Calculated properties

RPBE-D3//r2SCAN+rVV10 run on iPrOH adsorbed on β-Si3N4(0001) with 6.0 NH2 and 6.0 NH per nm², coverage 0.67 per nm², intact (remark: not checked against measurements) finished: adsorption energy (negative if bound) = -0.60 eV
RPA@PBEsol//r2SCAN+rVV10 run on aniline adsorbed on bare Mo(110), coverage 0.89 per nm², intact (remark: not checked against measurements) finished: adsorption energy (negative if bound) = -3.03 eV